DFT results

[r²SCAN] Mg3MnCo4Ni in Imma, no. 74: net moment = 1.1 μB per atom
[r²SCAN] ZnAl2ZrN4 in Pc, no. 7: net moment = 0.0 μB per atom
[r²SCAN] YSc4O6 in Cmcm: net moment = 0.0 μB per atom
[r²SCAN+rVV10] Pb3Zr2TiO9 in P3m1: net moment = 0.0 μB per atom
[r²SCAN+rVV10] LiPt2 in P-3m1: net moment = 0.0 μB per atom
[r²SCAN+rVV10] CrTe3O12 in P21: net moment = 0.0 μB per atom
[r²SCAN+rVV10] CsTeO2F in Cm, no. 8: net moment = 0.0 μB per atom
[r²SCAN] HfTa2VPbB4 in Immm, no. 71: net moment = 0.0 μB per atom
[r²SCAN] Be6BN4 in P3m1, no. 156: net moment = 0.0 μB per atom
[r²SCAN] Na3GaO2(O2) in P-1, no. 2: net moment = 0.0 μB per atom
[r²SCAN+rVV10] Mg2Sn3Se8 in P2/c, no. 13: net moment = 0.0 μB per atom
[r²SCAN] VCoGe in Pnma, no. 62: net moment = 0.0 μB per atom
[r²SCAN+rVV10] SrLaYScO5Cl in P4/nmm: net moment = 0.0 μB per atom
[r²SCAN] PbPr3Mn4O12 in Pm (remark: 4f moments left out): net moment = 0.8 μB per atom
[r²SCAN] MnFeCr10N12 in P4mm: net moment = 0.0 μB per atom
[r²SCAN] La3CSb in P4/mbm: net moment = 0.0 μB per atom
[r²SCAN] Mn2FeH6 in Fm-3m: net moment = 0.0 μB per atom
[r²SCAN+D4] Ra5Hg4Sb2 in P-3m1, no. 164 (remark: the magnetic order is undecided): net moment = 0.1 μB per atom
[r²SCAN+rVV10] Ba2Ti9Sb9 in Cm, no. 8: net moment = 0.0 μB per atom
[r²SCAN] Lu2Ni2I in P63/mmc, no. 194: net moment = 0.0 μB per atom
[r²SCAN] CuSc3GeS7 in R-3, no. 148: net moment = 0.0 μB per atom
[r²SCAN] KGa2Mo6N9 in P-6c2, no. 188: net moment = 0.0 μB per atom
[HSE06] germania (GeO2) in Fddd, no. 70: net moment = 0.0 μB per atom
[r²SCAN] NaCaBiMoO6 in P21, no. 4: net moment = 0.0 μB per atom